| Crystal | Symmetry | Case | Functional | Result |
|---|---|---|---|---|
| cadmium chromium selenide (CdCr$_2$Se$_4$) | #141 | Pb incorporated on the Cr sublattice, 1 of 8 replaced | r²SCAN | unit-cell parameter a 7.739 Å; lattice constant c 10.91 Å; average bond length at the dopant site (6 nearest neighbors) 2.866 Å; per-atom volume change ΔV/V$_0$ 3.443 % |
| Ga$_2$AlPAs$_2$ | #44 | - | PBE | unit-cell parameter a 4.007 Å; b-axis lattice constant 12.01 Å; lattice constant c 5.655 Å; mass density 4.238 g/cm³; mean NN distance 2.423 Å; shortest interatomic distance 2.394 Å |
| CoNiSi4 | R-3m | Ge substituting for Si (4-fold site), 1 in 16 | PBEsol | unit-cell parameter a 3.783 Å; lattice constant c 18.55 Å; average bond length at the dopant site (4 nearest neighbors) 2.349 Å; per-atom volume change ΔV/V$_0$ 0.983 % |
| Al$_2$VTi$_3$C$_2$ | #156 | Hf incorporated on the Ti sublattice (site 3 of 3), 1 of 12 replaced | r²SCAN | unit-cell parameter a 3.019 Å; lattice constant c 13.64 Å; average bond length at the dopant site (3 nearest neighbors) 2.203 Å; per-atom volume change ΔV/V$_0$ 1.304 % |